Calculated properties

According to GFN1-xTB (tight binding), Ga2PAs (Cm) has a volume of 23.2 Å³/atom.

At the r²SCAN level, BaBi2CaPt4Sb2 (P21/m, #11) (SL with (m, n) = (2, 2)) shows a density of 10.93 g/cm³, a mean distance to the nearest neighbour of 2.784 Å, a lattice constant a of 4.932 Å, a lattice constant b of 4.714 Å, a lattice constant c of 21.27 Å and a β of the conventional cell of 95.58 °.

At the GGA-PBEsol level, L12 Co3Ta (Pm-3m, #221) shows a density of states within about 0.4 eV of the Fermi level of 1.085 states/eV per atom.

According to optB86b-vdW, AlCuV (P4/nmm, #129) (remark: doubtful: it includes the strain energy of another functional's geometry) has a formation energy of -0.19 eV/atom.